DFT results

With HSE06, we obtain for F-43m CdS(110) on Fd-3m Ge(110) a barrier height for holes going from CdS to Ge of -1.90 eV. In the lab, the interface of Ge with CdS shows a valence band offset of 1.73 eV (Ge's edge is the higher, no intralayer).
With r2SCAN+rVV10 with HSE06 band edges, we obtain for F-43m ZnSe(100) on I-42d CdSnP2(100), fit 3 (remark: not checked against measurements) a barrier height for holes going from ZnSe to CdSnP2 of -0.16 eV and a barrier height for electrons going from CdSnP2 to ZnSe of 0.98 eV.
With r2SCAN+rVV10 with HSE06 band edges, we obtain for the BaSrTi2O6(100) (I4mm) [perovskite (110)]/Rb3AuO(110) (Pm-3m) heterojunction a barrier height for holes going from BaSrTi2O6 to Rb3AuO of -2.62 eV and a barrier height for electrons going from Rb3AuO to BaSrTi2O6 of -0.29 eV.
With r2SCAN+rVV10 with HSE06 band edges, we obtain for the CdBr2(0001) (P6_3mc) [4H polytype]/ZnS(110) (F-43m) heterojunction a barrier height for holes going from CdBr2 to ZnS of -1.11 eV and a barrier height for electrons going from ZnS to CdBr2 of -0.63 eV.
With r2SCAN+rVV10 with HSE06 band edges, we obtain for the GeAsSe(001) (Pnna)/HfZrO4(001) (P-1) [baddeleyite (001)] heterojunction a barrier height for holes going from GeAsSe to HfZrO4 of 1.41 eV and a barrier height for electrons going from HfZrO4 to GeAsSe of -1.68 eV.
With r2SCAN+rVV10 with HSE06 band edges, we obtain for Pnma Ba3GeO(010) on Pmc21 AlGaN2(100) [wurtzite (11-20)] a barrier height for holes going from Ba3GeO to AlGaN2 of 3.31 eV and a barrier height for electrons going from AlGaN2 to Ba3GeO of -0.50 eV.
With r2SCAN+rVV10 with HSE06 band edges, we obtain for the FeP2(101) (Pnnm)/InGaN2(100) (Pmc2_1) [wurtzite (11-20)] heterojunction a barrier height for holes going from FeP2 to InGaN2 of 0.88 eV and a barrier height for electrons going from InGaN2 to FeP2 of 0.90 eV.
Calculations on the CdSnAs2(110) (I-42d)/CdZnTe2(112) (P-4m2) [zincblende (110)] heterojunction, coincidence cell 2 with HSE06 (remark: not checked against measurements) yield a barrier height for holes going from CdSnAs2 to CdZnTe2 of 0.13 eV and a barrier height for electrons going from CdZnTe2 to CdSnAs2 of -1.22 eV.
Calculations on the CaF2(111) (Fm-3m)/Ca2ZnN2(110) (I4/mmm) heterojunction with r2SCAN+rVV10 with HSE06 band edges yield a barrier height for holes going from CaF2 to Ca2ZnN2 of -5.61 eV and a barrier height for electrons going from Ca2ZnN2 to CaF2 of 2.28 eV.
Calculations on the SrCuAs(0001) (P6_3/mmc)/In2Si2O7(010) (C2/m) heterojunction with r2SCAN+rVV10 with HSE06 band edges yield a barrier height for holes going from SrCuAs to In2Si2O7 of 2.63 eV and a barrier height for electrons going from In2Si2O7 to SrCuAs of -1.63 eV.
With r2SCAN+rVV10 with HSE06 band edges, we obtain for the CuI(110) (F-43m)/Ar(110) (Fm-3m) heterojunction a barrier height for holes going from CuI to Ar of 5.52 eV and a barrier height for electrons going from Ar to CuI of -2.34 eV.
Calculations on Pnma GaO2H(100) on Fm-3m MgS(100) with r2SCAN+rVV10 with HSE06 band edges yield a barrier height for holes going from GaO2H to MgS of -2.31 eV and a barrier height for electrons going from MgS to GaO2H of -0.62 eV.
Calculations on the AgTaF6(001) (P4_2/mcm)/HfZrO4(001) (P-1) [baddeleyite (001)] heterojunction with r2SCAN+rVV10 with HSE06 band edges yield a barrier height for holes going from AgTaF6 to HfZrO4 of -0.07 eV and a barrier height for electrons going from HfZrO4 to AgTaF6 of -0.24 eV.
With r2SCAN+rVV10, we obtain for the CuInSe2(110) (I-42d)/CuGaSe2(110) (I-42d) heterojunction a barrier height for holes going from CuInSe2 to CuGaSe2 of 0.05 eV.
Calculations on the CaZnF4(001) (I4_1/a)/Zr3GeO8(001) (I-42m) heterojunction with r2SCAN+rVV10 with HSE06 band edges yield a barrier height for holes going from CaZnF4 to Zr3GeO8 of -1.69 eV and a barrier height for electrons going from Zr3GeO8 to CaZnF4 of 0.42 eV.
With r2SCAN+rVV10 with HSE06 band edges, we obtain for the Sb2S3(100) (Pnma)/ZnGeP2(110) (I-42d) heterojunction a barrier height for holes going from Sb2S3 to ZnGeP2 of -0.52 eV and a barrier height for electrons going from ZnGeP2 to Sb2S3 of -0.60 eV.